First-principles data

Crystal  Symmetry  System  Functional  Result
SnS2  -  atomically thin sheet, +1.5% biaxial strain in its plane  rSCAN  hole mass (harmonic mean over directions) 0.498 m_e; energy relative to the unstrained cell 4.654 meV/atom; mean in-plane stress, positive in tension 1.388 N/m
PbSnCSe  R3m  at 2 GPa  PBE  volume 26.6 Å³ per atom